Simulation summary

| crystal | case | theory | remark | result |
|---|---|---|---|---|
| a-InGaZnO (In:Ga:Zn = 1:1:2) | O atom (bonded to 1 In, 1 Ga and 2 Zn at 1.86 to 2.26 Å), defect-free, quenched sample 2 | LAK on r2SCAN geometries | such values missed their lab check; a learned potential made the glass | ¹⁷O quadrupole coupling constant (C_Q) -3.32 MHz |
| gas-phase electron-impact dissociative ionization e + MgI2 → MgI⁺ + I + 2e | - | ωB97M-V//ωB97X-D3(BJ) | not checked against measurements | 0 K thermochemical limit for the reaction 10.72 eV |
| neutral Na atom interacting with a neutral Cr atom in vacuum | lowest electronic state found | scalar-relativistic r2SCAN | - | energy of the next electron configuration found above the lowest at 0.3 Å separation 0.65 eV; energy of the next electron configuration found above the lowest at 0.35 Å separation 0.97 eV; energy of the next electron configuration found above the lowest at 0.4 Å separation 0.81 eV; energy of the next electron configuration found above the lowest at 0.45 Å separation 0.26 eV; energy of the next electron configuration found above the lowest at 0.5 Å separation 0.12 eV; energy of the next electron configuration found above the lowest at 0.6 Å separation 0.39 eV |
| a-InGaZnO (In:Ga:Zn = 2:2:1) | O atom (bonded to 3 Ga and 1 Zn; to 2 Ga and 1 Zn without the defect; 3.12 Å from the defect) at interstitial H (charge -1; as a hydroxyl; nearest metals Ga at 2.3 Å, Ga at 2.8 Å, In at 2.9 Å, Zn at 2.9 Å and In at 3.3 Å) | r²SCAN | not checked against measurements; a learned potential made the glass; metals trap two of the electrons, and in HSE06 such forms are almost never as stable as charge +1; includes a lasting rearrangement of the glass; without the cell's charged background, about 0.2 eV higher per unit of positive charge; with the core hole its sign may differ | O 1s binding energy shift in the initial-state approximation, relative to the O mean in the pristine film 0.64 eV; O 1s binding energy shift without final-state effects, relative to the same atom in the absence of the defect 0.55 eV |